TlMoBr6 (No. 225) was studied in PBEsol+DMFT, where its largest long-lived d-shell local moment in the paramagnetic state equals 0.984 μB, its largest equal-time local magnetic moment of any d shell equals 1.867 μB and its quasiparticle mass renormalization equals 1.705.
Within DFT-HSE06, Pt3Co7Fe2 (No. 8) ((001) biaxial strain, ε_∥ = -3%, ε_⊥ = 0) (remark: doubtful: the cells may be in different spin or electronic states, so their differences needn't come from the stated change) is found to have a magnetization M of 1.73 μ_B/atom.
Within PBEsol+DMFT, VRh (P4/mmm) is found to have a largest long-lived d-shell local moment in the paramagnetic state of 0.400 μB, a largest equal-time local magnetic moment of any d shell of 1.927 μB and a quasiparticle mass renormalization of 1.378.
LuPd2Sb (Fm-3m) was studied in mBEEF, where its calculated E_g equals 0.00 eV.
Sn6SSeTe4 (No. 8) was studied in DFT-PBEsol, where its ρ equals 5.659 g/cm³, its mean nearest-neighbor separation equals 2.880 Å, its lattice constant a equals 21.69 Å, its unit-cell edge length b equals 4.154 Å, its cell length c equals 9.130 Å and its ∠(a, c) of the conventional cell equals 107.9 deg.
Within MACE-MPA-0 (machine-learned potential), CrTa8 (No. 139) is found to have an average volume per atom of 17.5 A^3/atom.
Within PET-OMat-S+D3(BJ) (machine-learned potential), ordered GaTe0.625Se0.375 (No. 6) (ordered Pm structure with 53% unlike-atom pairs) is found to have a total energy with respect to the Pm configuration with 36% unlike-atom pairs of -7.279 meV per atom.
Within DFT-HSE06, Zn3Hg2Se4Te (No. 160) (at 2 GPa) is found to have a calculated minimum direct energy gap of 0.760 eV.
Within vdW-DF-cx, W2Ca2N5 (No. 12) (keeping the Sr2W2N5 lattice) is found to have a DOS within ~0.2 eV of E_F of 0.205 states/eV per atom.
CuCo4Ti (No. 216) was studied in DFT-r2SCAN (remark: doubtful), where its elastic stiffness coefficient c44 equals 80.89 GPa, its maximum spin magnetic moment on a single atom equals 1.770 μB, its Poisson's ratio ν_H in the Hill approximation equals 0.335, its polycrystalline longitudinal sound velocity equals 5.749 km/s, its polycrystalline transverse sound velocity equals 2.863 km/s and its Debye temperature (elastic) equals 417.8 K.
MgScRhPt (F-43m) was studied in DFT-r2SCAN, where its lattice constant a equals 6.350 Å, its ρ equals 9.526 g/cm³ and its mean nearest-neighbor separation equals 2.750 Å.
AlInGaScN4 (No. 6) was studied in LAK, where its average volume per atom equals 13.2 A^3/atom.